Calculated properties

formula  symmetry  functional  volume [A^3/atom]
Cs2TlVSe4  I-42m, tetragonal  PET-OMAD-S+D3(BJ) (machine-learned potential)  31.6